DFT results

DFT-LDA predicts that cubic Mn₂MoSi (Fm-3m, no. 225) has a density of states within about 0.2 eV of the Fermi level of 0.605 states/eV per atom, a mean Fermi velocity of 2.190 10⁵ m/s, a shear modulus (Hill average) of 130.2 GPa, a Young's modulus (Hill average) of 341.4 GPa, an elastic constant C11 of 479.0 GPa and an elastic constant C12 of 212.6 GPa.
DFT (PBEsol) predicts that tetragonal HfSSc (P4/nmm, no. 129) has a density of states within about 0.2 eV of the Fermi level of 0.564 states/eV per atom, a shear modulus (Hill average) of 48.11 GPa, a Young's modulus (Hill average) of 124.4 GPa, an elastic constant C11 of 163.1 GPa, an elastic constant C12 of 103.3 GPa and an elastic constant C13 of 70.75 GPa.
HSE06 hybrid DFT predicts that hexagonal AsGeLa₂Pd₂ (P-6m2, no. 187) (at 4 GPa) has a density of states within about 0.2 eV of the Fermi level of 0.477 states/eV per atom.
HSE06 hybrid DFT gives trigonal MgScTi (P3m1, no. 156) (keeping the MgScZr lattice) a density of states within about 0.2 eV of the Fermi level of 0.737 states/eV per atom and a mean Fermi velocity of 2.350 10⁵ m/s.
DFT (PBEsol) predicts that cubic AgRhYZn (F-43m, no. 216) has a density of states within about 0.2 eV of the Fermi level of 0.574 states/eV per atom, a mean Fermi velocity of 5.544 10⁵ m/s, an elastic constant C11 of 111.7 GPa, an elastic constant C12 of 113.7 GPa and an elastic constant C44 of 11.17 GPa.
r2SCAN meta-GGA gives monoclinic GePbSi₂Sn₄ (Cm, no. 8) (ε_biax = -1.5% in the (001) plane) a density of states within about 0.2 eV of the Fermi level of 0.075 states/eV per atom, an energy relative to the unstrained cell of 4.062 meV/atom and a mean in-plane stress, positive in tension of -1.463 GPa.
DFT (PBEsol) gives tetragonal La₄Se₃Sn (I4/mmm, no. 139) (under uniaxial strain of +1.6% in the [100] direction, other dimensions fixed) a density of states within about 0.2 eV of the Fermi level of 0.463 states/eV per atom, an energy relative to the unstrained cell of 3.658 meV/atom and a uniaxial stress, positive in tension of 2.409 GPa.
HSE06 hybrid DFT predicts that tetragonal AuNiSr₄ (P4/mmm, no. 123) has a density of states within about 0.2 eV of the Fermi level of 0.392 states/eV per atom, an elastic constant C11 of 36.35 GPa, an elastic constant C12 of 30.89 GPa, an elastic constant C13 of 6.41 GPa, an elastic constant C33 of 61.04 GPa and an elastic constant C44 of -0.86 GPa.
DFT (PBEsol) gives cubic AgLa (Pm-3m, no. 221) (keeping the LaIn lattice) a density of states within about 0.2 eV of the Fermi level of 1.105 states/eV per atom, a mean Fermi velocity of 4.273 10⁵ m/s, a Drude plasma energy (mean over directions) of 4.593 eV and a resistivity times mean free path, ρλ (mean over directions) of 12.34 10⁻¹⁶ Ω m².
HSE06+D3(BJ) gives hexagonal HgP₂ (P6₃/mmc, no. 194) (at 4 GPa) a density of states within about 0.2 eV of the Fermi level of 0.138 states/eV per atom.
HSE06 hybrid DFT predicts that Sc3RuGa2Al3 (P-62m) has a density of states within about 0.2 eV of the Fermi level of 0.371 states/eV per atom.
r2SCAN meta-GGA predicts that tetragonal AuO₂Y₂ (I4/mmm, no. 139) has a density of states within about 0.2 eV of the Fermi level of 0.175 states/eV per atom, a Drude plasma energy (mean over directions) of 4.188 eV, a Drude plasma energy (in the basal plane) of 5.118 eV, a Drude plasma energy (along c) of 0.474 eV, a resistivity times mean free path, ρλ (mean over directions) of 23.34 10⁻¹⁶ Ω m² and a resistivity times mean free path, ρλ (in the basal plane) of 15.62 10⁻¹⁶ Ω m².